When the surface reaction Si$_{2}$H$_{6}$(a) → SiH$_{3}$SiH$_{2}$(a) + H(a) on the Si termination of HfSi(210) (unit cell axes b < c < a) is calculated with optB88-vdW//rev-vdW-DF2 (remark: the same calculation in rev-vdW-DF2 missed its lab check; an adsorbate has partly split), the reaction barrier measured from the adsorbed reactant is 0.51 eV. We ran rev-vdW-DF2 on ring-opening of surface-bound cyclo[CCHCHCHCHCH] into CHCHCHCHCHC* on the aluminum/ruthenium-terminated (110) facet of RuAl (remark: this method missed its lab check) and found that its reaction barrier measured from the adsorbed reactant is 0.58 eV. When the reaction Ru(MeCp)2* → Ru(MeCp)* + (MeCp)* on Ru(0001) precovered with 7.5 CO per nm² (in-plane cell area 1.59 nm²) is calculated with RPBE//rev-vdW-DF2 (remark: the reactant is unbound in this method, so this means little), the reaction barrier measured from the adsorbed reactant is 1.36 eV. When the reaction Si2H6* → 2 SiH3* on Ni/Si-terminated NiSi(111) precovered with 1.9 acac per nm² (1.54 nm² cell, acac: acetylacetonate) is calculated with r2SCAN+rVV10//rev-vdW-DF2 (remark: the same calculation in rev-vdW-DF2 missed its lab check on clean surfaces' barriers; the path may rise further; only an estimate, as no saddle converged), the reaction barrier measured from the adsorbed reactant is 0.39 eV, the transition-state energy relative to the separately adsorbed products is 1.78 eV and the E$_{TS}$ relative to the gas-phase reactant is -0.06 eV. We ran optB88-vdW//rev-vdW-DF2 on the reaction Rh(C2H4)2(Cp)* → Rh(C2H4)2* + (Cp)* on Rh(211) precovered with 7.9 O per nm² (in-plane cell area 1.78 nm²) (remark: the same calculation in rev-vdW-DF2 missed its lab check on clean surfaces' barriers; the layer rearranges into a higher form than its reference, and a lower one may exist; an adsorbate's ring lies on the surface, and has nearly left its metal; an adsorbed state may be short-lived; only an estimate, as no saddle converged) and found that its reaction barrier measured from the adsorbed reactant is 0.05 eV. When Al(CH$_{3}$)$_{2}$Cl* → Al(CH$_{3}$)$_{2}$* + Cl* on Al/Ni-terminated NiAl(110) with 3.2 preadsorbed CH$_{2}$CHCH$_{2}$ per nm² (in-plane cell area 0.94 nm²) is calculated with rev-vdW-DF2 (remark: this method missed its lab check on clean surfaces' barriers; the saddle has no imaginary mode on a rigid slab), the reaction barrier measured from the adsorbed reactant is 0.56 eV, the E$_{TS}$ relative to the gas-phase reactant is -0.57 eV and the ΔE$_{TS}$ relative to the clean surface (gas-phase reference for both) is 0.38 eV. We ran rev-vdW-DF2 on BH$_{3}$* → BH$_{2}$* + H* on Ir(111) precovered with 7.8 Cl/nm² (in-plane cell area 1.03 nm²) (remark: this method missed its lab check on clean surfaces' barriers; the layer rearranges into a higher form than its reference, and a lower one may exist; the search may have missed a lower arrangement of the layer; the saddle is mainly another motion than the bond's breaking; further bonds break past the saddle; the top lies below the separated reactants or products) and found that its reaction barrier measured from the adsorbed reactant is 0.11 eV. We ran rev-vdW-DF2 on the reaction SiF* → F* + Si* on Co/Si-terminated CoSi2(110) (remark: this method missed its lab check) and found that its reaction barrier measured from the adsorbed reactant is 1.44 eV. We ran optB88-vdW//rev-vdW-DF2 on the reaction Co(tmeda)Cl* → CoCl* + tmeda* on Co/Si-terminated CoSi(100) (tmeda: tetramethylethylenediamine) (remark: the same calculation in rev-vdW-DF2 missed its lab check) and found that its reaction barrier measured from the adsorbed reactant is 0.61 eV. We ran r2SCAN+rVV10//rev-vdW-DF2 on the reaction Cu(hfac)(cod)* → Cu(hfac)* + cod* on Al-terminated θ-CuAl2(001) precovered with 21.9 Cu per nm² (1.83 nm² cell, cod: 1,5-cyclooctadiene, hfac: hexafluoroacetylacetonate) (remark: the same calculation in rev-vdW-DF2 missed its lab check on clean surfaces' barriers; the surface itself rearranges; the layer rearranges into a lower form than its reference; an adsorbed state may be short-lived; it may split as it lands; the barrier may be far too high, as the path may not begin at the reactant's lowest pose; counts from the reactant's rearranged layer; the top may be too high, as its layer is in a higher form than the reactant's; the layer is metastable; only an estimate, as no saddle converged) and found that its reaction barrier measured from the adsorbed reactant is 0.24 eV. When chd* → cyclo[CH$_{2}$CHCHCHCHCH]* + H* over molybdenum (110) precovered with 1.8 CH$_{2}$CHCHCH$_{2}$ adsorbates per nm² (1.12 nm² cell, chd: 1,3-cyclohexadiene) is calculated with optB88-vdW//rev-vdW-DF2 (remark: the same calculation in rev-vdW-DF2 missed its lab check on clean surfaces' barriers; the layer has a lower arrangement that the search missed), the reaction barrier measured from the adsorbed reactant is 0.23 eV and the ΔE$_{TS}$ relative to the clean surface (gas-phase reference for both) is 0.12 eV. We ran RPBE//rev-vdW-DF2 on the reaction Al(N(CH3)2)(acac)* → Al(acac)* + N(CH3)2* on Al/Cu-terminated η2-CuAl(001) (axes b < c < a) (acac: acetylacetonate) (remark: the saddle has no imaginary mode on a rigid slab) and found that its reaction barrier measured from the adsorbed reactant is 1.06 eV. We ran RPBE//rev-vdW-DF2 on the reaction CHNH* → CNH* + H* on Pt(111) and found that its reaction barrier measured from the adsorbed reactant is 1.09 eV. When MoCl$_{4}$* → MoCl$_{3}$* + Cl* over Si-terminated Mo$_{3}$Si(110) in the presence of 7.4 CH$_{3}$ per nm² (in-plane cell area 1.35 nm²) is calculated with r2SCAN+rVV10//rev-vdW-DF2 (remark: the same calculation in rev-vdW-DF2 missed its lab check on clean surfaces' barriers; the layer has a lower arrangement that the search missed; the layer rearranges into a higher form than its reference, and a lower one may exist), the reaction barrier measured from the adsorbed reactant is 1.26 eV and the E$_{TS}$ relative to the gas-phase reactant is 0.84 eV. When CH$_{3}$CHCH$_{2}$N(CH$_{3}$)CH$_{3}$(ads) → CH$_{3}$N(CH$_{3}$)CH$_{2}$CHCH$_{2}$(ads) + H(ads) on Al-terminated Ni$_{2}$Al$_{3}$(10$\bar{1}$1) is calculated with rev-vdW-DF2 (remark: this method missed its lab check; the barrier may be too low, as DFT didn't follow the whole path), the reaction barrier measured from the adsorbed reactant is 1.52 eV. When the reaction NH3* → NH2* + H* on Al/Co-terminated CoAl(110) precovered with 6.6 AlCl per nm² (0.91 nm² cell) is calculated with RPBE//rev-vdW-DF2, the reaction barrier measured from the adsorbed reactant is 1.20 eV, the transition-state energy relative to the separately adsorbed products is 1.19 eV and the ΔE$_{TS}$ relative to the clean surface (gas-phase reference for both) is 0.37 eV. When the reaction Si2Cl6* → SiCl2SiCl3* + Cl* on Si-terminated C54-TiSi2(111) precovered with 3.3 (Cp) per nm² (in-plane cell area 1.82 nm²) is calculated with r2SCAN+rVV10//rev-vdW-DF2 (remark: the same calculation in rev-vdW-DF2 missed its lab check on clean surfaces' barriers; the barrier may be too high, as the path starts above the reactants' lowest state; the barrier may be too low, as DFT didn't follow the whole path), the reaction barrier measured from the adsorbed reactant is 1.70 eV and the E$_{TS}$ relative to the gas-phase reactant is 1.12 eV. We ran rev-vdW-DF2 on CH$_{3}$C(CH)CH$_{3}$(ads) → CH$_{3}$CCH$_{3}$(ads) + CH(ads) on Mo/Si-terminated t-MoSi$_{2}$(110) (remark: this method missed its lab check; the barrier may be too low, as DFT didn't follow the whole path) and found that its reaction barrier measured from the adsorbed reactant is 0.66 eV. When the reaction TiCpCl3* → TiCl3* + (Cp)* on Al-terminated γ-TiAl(110) precovered with 7.3 CH3 per nm² (in-plane cell area 1.37 nm²) is calculated with r2SCAN+rVV10//rev-vdW-DF2 (remark: the same calculation in rev-vdW-DF2 missed its lab check on clean surfaces' barriers; the surface itself rearranges; the energy of spin polarization is rev-vdW-DF2's; the layer rearranges into a lower form than its reference; the saddle has no imaginary mode on a rigid slab; the program warned about an electronic state; counts from the reactant's rearranged layer; a lower path may have been missed; DFT didn't follow the whole path; the slab's lower magnetic state isn't used), the reaction barrier measured from the adsorbed reactant is 1.80 eV. When Hf(CH$_{3}$)$_{2}$* → Hf(CH$_{3}$)* + CH$_{3}$* on Hf/N-terminated HfN(100) is calculated with rev-vdW-DF2 (remark: this method missed its lab check), the reaction barrier measured from the adsorbed reactant is 1.33 eV.